Within r2SCAN+U, tetragonal GaInNiO4 in P4122 is found to have a calculated bandgap of 1.52 eV.
tetragonal iron monoxide in P42/mmc was studied in r2SCANh, where its E_f equals -1.45 eV per atom. Experiment gives FeO (wüstite, Fm-3m) a formation enthalpy of -272 kJ/mol (298.15 K, actual composition about Fe0.95O).